Computed values

barium titanate (BaTiO3) (C2221), neutral Ti_Ba defect (site 1 of 2), calculated in a cell of 30 atoms / r2SCAN / net μ_spin per cell 1.999 Bohr magnetons / largest local magnetic moment (spin contribution) 0.810 Bohr magnetons